| compound | symmetry | method | result |
|---|---|---|---|
| nickel chromium nitride NiCrN₂ | I4̄2d | r²SCAN | imaginary part of the interband dielectric function at 3 eV 12; imaginary part of the interband dielectric function at 5 eV 7.0 |
| WRh4Pt4 | I4/mmm | r²SCAN | imaginary part of the interband dielectric function at 0.5 eV 109; imaginary part of the interband dielectric function at 0.75 eV 85; imaginary part of the interband dielectric function at 1 eV 68; imaginary part of the interband dielectric function at 1.25 eV 59; imaginary part of the interband dielectric function at 1.5 eV 59; imaginary part of the interband dielectric function at 2 eV 45 |
| YZr6Sn4 | R-3m | r²SCAN | imaginary part of the interband dielectric function at 3 eV 13; imaginary part of the interband dielectric function at 5 eV 11 |
| lanthanum indium antimonide LaInSb₂ | P4/mmm | r2SCAN+rVV10 | imaginary part of the interband dielectric function at 3 eV 13; imaginary part of the interband dielectric function at 5 eV 6.3 |
| BaMgAg2Ga | Imm2 | r²SCAN | imaginary part of the interband dielectric function at 0.5 eV 54; imaginary part of the interband dielectric function at 0.75 eV 45; imaginary part of the interband dielectric function at 1 eV 33; imaginary part of the interband dielectric function at 1.25 eV 33; imaginary part of the interband dielectric function at 1.5 eV 24; imaginary part of the interband dielectric function at 2 eV 10 |
| MgAu₂Al intermetallic | P4/mmm | r²SCAN | imaginary part of the interband dielectric function at 3 eV 4.9; imaginary part of the interband dielectric function at 5 eV 2.6 |
| Hf2Zr3Zn3 | Immm | r²SCAN | imaginary part of the interband dielectric function at 0.5 eV 64; imaginary part of the interband dielectric function at 0.75 eV 41; imaginary part of the interband dielectric function at 1 eV 35; imaginary part of the interband dielectric function at 1.25 eV 35; imaginary part of the interband dielectric function at 1.5 eV 29; imaginary part of the interband dielectric function at 2 eV 23 |
| YCoCuGe2 | I-4m2 | r²SCAN | imaginary part of the interband dielectric function at 0.5 eV 21; imaginary part of the interband dielectric function at 0.75 eV 29; imaginary part of the interband dielectric function at 1 eV 26; imaginary part of the interband dielectric function at 1.25 eV 22; imaginary part of the interband dielectric function at 1.5 eV 20; imaginary part of the interband dielectric function at 2 eV 17 |